DFT results

A15 V₃Ge in Pm3̄n, no. 223 (ε_[110] = +1.5%, uniaxial) was studied in hybrid DFT (HSE06), where its density of states within about 0.2 eV of the Fermi level equals 0.911 states/eV per atom.